DFT results

Mg1 O2 Zn1 (No. 25), Pmm2 ordering | DFT (PBE) (remark: doubtful: it includes the strain energy of another functional's geometry) | energy per atom referenced to the Pm atomic arrangement 4.117 meV/atom
Al1 B2 N4 Sc1 (No. 1), ordered, space group P1, 56% unlike pairs | DFT (PBEsol) (remark: doubtful: the cells may differ in a second way, such as a distortion that only some of them made, so their differences needn't come from the stated change) | energy per atom referenced to the Pm atomic arrangement -224.8 meV/atom
Ca1 O6 Pb1 Ti1 Zr1 (No. 38) | r2SCAN meta-GGA (remark: doubtful: it includes the strain energy of another functional's geometry) | energy per atom referenced to the Pm atomic arrangement 0.057 meV/atom
Cd2 S1 Se1 (No. 26), ordered, space group Pmc21, 67% unlike pairs | PET-MAD-S 1.6 (machine-learned potential) | energy per atom referenced to the Pm atomic arrangement -1.397 meV/atom
Mo1 Se1 Te1 (No. 12) | DFT (PBE) (remark: doubtful: it includes the strain energy of another functional's geometry) | energy per atom referenced to the Pm atomic arrangement 7.957 meV/atom